DFT results

We ran r2SCAN ΔSCF on r2SCAN+rVV10 geometries on a Si atom (in Cl3Si; bonded to 3 Cl, and to O of the surface) of reacted SiCl4 (split into Cl3Si (on Cu and O) and Cl (on Cu)) on clean Cu2O(111) surface (θ = 0.81 nm⁻²) (remark: not checked against measurements; another termination may be more stable; the surface is metastable, as it has a lower form; includes a rearrangement of the slab; other products may be lower) and found that its initial-state contribution to the Si 2p3/2 core-level shift relative to Si bonded to 4 Cl in gas-phase SiCl4 is 0.24 eV.

When a Si atom (bonded to O and 3 C) of intact adsorbed SiMe3(OH) on Ru(0001)-(2×2) with 0.25 ML of O in hcp sites (θ = 0.99 nm⁻²) is calculated with r2SCAN ΔSCF on r2SCAN+rVV10 geometries (remark: not checked against measurements), the initial-state part of the Si 2p3/2 shift (relative to Si bonded to O and 3 C in gaseous SiMe3(OH), after adding the adsorbate-free surface's work function) is 1.42 eV.